Computed values

α-cristobalite SiO$_{2}$(101) surface with a coverage of 4.9 F/nm², etch step (*O)2SiF2 + CF3(g) → (*O)SiF2• + *OCF3 (CF3• breaking the Si-O back bond, from the O side; once the site has reacted with 1 HF), 1.63 nm² cell
functional: rev-vdW-DF2//r²SCAN+rVV10
remark: not checked against measurements
adsorption energy before reaction (negative if bound): -0.16 eV
reaction energy (from the separated reactants to the product, at the best site found): 1.26 eV